DFT results

Nb3Ni4P4S4 (space group R3m)
functional: DFT (r2SCAN)
density: 5.24 g cm⁻³
E_hull (compound itself excluded from the hull): 125 meV atom⁻¹
E_coh: 4.99 eV/atom
total DOS at the Fermi energy: 0.38 per eV per atom